formula, case, theory, remark, result
amorphous HfO₂ on an amorphous SiO₂ substrate (structural model 2), mean line of the regular O atoms inside the amorphous HfO2 in a stack, r2SCAN ΔSCF on HSE06 geometries, one small model of the interface, "core-level O 1s binding energy (from the valence band maximum of amorphous HfO2, calibrated to one measured line) 528.26 eV"
"AlN(0001), with OH on three in four of the top Al atoms and H2O on the rest", "surface O atom (bonded to 2 H and Al; donating an H bond to Cl, donating an H bond to O; level with the adsorbate-free surface's top heavy atom) beside intact adsorbed HfCl4, coverage 1.00 per nm²", PBEsol ΔSCF on r2SCAN+rVV10 geometries, "its lab check passed, but had no case like this; the slab has an unscreened polarization field; the surface is metastable, as it has a lower form; the slab's own field lowers the top's lines by roughly 0.55 eV against the substrate's; at best metastable, as a reacted form is lower; a bond of the surface opens", "core-level O 1s binding energy (from the vacuum level of the adsorbate-free surface, calibrated to one measured line) 537.63 eV"
(0001)-oriented α-Al₂O₃ with its surface hydroxylated to 15.3 bridging OH per nm², "surface O atom (bonded to H and 2 Al, and to Ti of the adsorbate; donating 2 H bonds to O; 0.1 Å above the adsorbate-free surface's top heavy atom) beside intact adsorbed Ti(OiPr)4, surface coverage 0.73 nm⁻²", r2SCAN ΔSCF on r2SCAN+rVV10 geometries, "its lab check passed, but had no case like this", "core-level O 1s binding energy (from the vacuum level of the adsorbate-free surface, calibrated to one measured line) 535.61 eV; core-level O 1s binding-energy shift (relative to the substrate's own line) 1.37 eV; initial-state part of the O 1s shift (relative to the substrate's own line) 1.07 eV; final-state (screening) part of the O 1s shift (relative to the substrate's own line) 0.30 eV"
"dried amorphous SiO2, with strained, exposed Si and 1.4 free OH per nm²", "surface O atom (bonded to Si, and to C of the adsorbate; 1.8 Å below the adsorbate-free surface's top heavy atom) beside reacted CO (inserted into a surface Si-O bond), coverage 0.69 per nm²", PBEsol ΔSCF on r2SCAN+rVV10 geometries, "its lab check passed, but had no case like this; one small patch, and a learned potential made the glass; the surface is metastable, as it has a lower form; other products may be lower", "core-level O 1s binding energy (from the vacuum level of the adsorbate-free surface, calibrated to one measured line) 538.45 eV; core-level O 1s binding-energy shift (relative to the substrate's own line) 0.27 eV"